Calculations on Ba3Si4P6 [P21/m] with r2SCAN meta-GGA yield a r2SCAN-calculated ε_inf of 8.62.
Calculations on α-As4S4 with r2SCAN meta-GGA yield a r2SCAN-calculated ε_inf of 6.25.
With r2SCAN meta-GGA, we obtain for Cu2In2Se3S [C2] a r2SCAN-calculated ε_inf of 11.80.
With r2SCAN meta-GGA, we obtain for C4H4N8 [P21/c] a r2SCAN-calculated ε_inf of 2.83.
With r2SCAN meta-GGA, we obtain for SrCd2As2 [P-3m1] a r2SCAN-calculated ε_inf of 11.26.
With r2SCAN meta-GGA, we obtain for PbGa2O4 [Ama2] a r2SCAN-calculated ε_inf of 3.86.
With r2SCAN meta-GGA, we obtain for RbCdGeAs2 [P-1] a r2SCAN-calculated ε_inf of 8.66.
With r2SCAN meta-GGA, we obtain for Cu2B2Se3S [C2] a r2SCAN-calculated ε_inf of 8.52.
With r2SCAN meta-GGA, we obtain for MgIn2Se2S2 [R-3m] a r2SCAN-calculated ε_inf of 5.78.
Calculations on Cu2MgSiTe3S [Cm] with r2SCAN meta-GGA yield a r2SCAN-calculated ε_inf of 8.49.
Calculations on PbPr2Si2S8 [Cc] with r2SCAN meta-GGA yield a r2SCAN-calculated ε_inf of 5.81.
With r2SCAN meta-GGA, we obtain for Ga2GeS [I-42d] a r2SCAN-calculated ε_inf of 11.11.
Calculations on BaAg2GeS4 [I-42m] with r2SCAN meta-GGA yield a r2SCAN-calculated ε_inf of 6.18.
With r2SCAN meta-GGA, we obtain for CuCdGaS3 [Cm] a r2SCAN-calculated ε_inf of 7.12.
With r2SCAN meta-GGA, we obtain for Ba6Sc2Ga4O15 [P2/c] a r2SCAN-calculated ε_inf of 3.82.
With r2SCAN meta-GGA, we obtain for SO2 [Aea2] a r2SCAN-calculated ε_inf of 2.41.
Calculations on C6H8N10 [P21/c] with r2SCAN meta-GGA yield a r2SCAN-calculated ε_inf of 2.96.
Calculations on YSc(PO4)2 [I-4m2] with r2SCAN meta-GGA yield a r2SCAN-calculated ε_inf of 3.34.
Calculations on Sr2PbO4 [Pbam] with r2SCAN meta-GGA yield a r2SCAN-calculated ε_inf of 4.26.
With r2SCAN meta-GGA, we obtain for H2S5 [C2/c] a r2SCAN-calculated ε_inf of 3.83.
Calculations on AgInI4 [I-4] with r2SCAN meta-GGA yield a r2SCAN-calculated ε_inf of 4.39.
With r2SCAN meta-GGA, we obtain for Zn3Al2S6 [R3] a r2SCAN-calculated ε_inf of 4.88.
Calculations on CdGaSbTe [R3m] with r2SCAN meta-GGA yield a r2SCAN-calculated ε_inf of 12.17.
Calculations on dolomite-type SrSn(BO3)2 [R-3] with r2SCAN meta-GGA yield a r2SCAN-calculated ε_inf of 3.01.
Calculations on Si2N3H [Cmc21] with r2SCAN meta-GGA yield a r2SCAN-calculated ε_inf of 3.62.
With r2SCAN meta-GGA, we obtain for chalcopyrite BeGeAs2 a r2SCAN-calculated ε_inf of 11.08.
Calculations on K4CdAs2 [R-3m] with r2SCAN meta-GGA yield a r2SCAN-calculated ε_inf of 4.74.
With r2SCAN meta-GGA, we obtain for layered LiNbO2 a r2SCAN-calculated ε_inf of 8.27.
With r2SCAN meta-GGA, we obtain for Ag2Ga2Te3S [C2] a r2SCAN-calculated ε_inf of 9.03.
With r2SCAN meta-GGA, we obtain for Ag3PS4 [Pmn21] a r2SCAN-calculated ε_inf of 6.43.
Calculations on Tl2BaTe2 [R-3m] with r2SCAN meta-GGA yield a r2SCAN-calculated ε_inf of 8.81.
With r2SCAN meta-GGA, we obtain for Ag2MgSiSe4 [I-4] a r2SCAN-calculated ε_inf of 6.18.